DFT results

When Sr replacing Na (Sr$_{Na}$) in sodium molybdenum selenide (NaMo$_3$Se$_3$) (space group P6$_3$/m) (1 in 4) is calculated with DFT-PBE, the lattice constant a is 8.825 Å, the lattice constant c is 4.509 Å, the mean distance from the doped site to its 12 nearest neighbours is 3.423 Å and the change in volume per atom is -0.470 %. We ran PBE+D3(BJ) on a two-dimensional (2D) nanosheet of molybdenum tungsten sulfide (MoWS$_4$) (space group C2/m) (2 layers) and found that its mean distance to the nearest neighbour is 2.403 Å, its height between the outermost atoms is 9.217 Å and its mean spacing of the layers is 6.075 Å.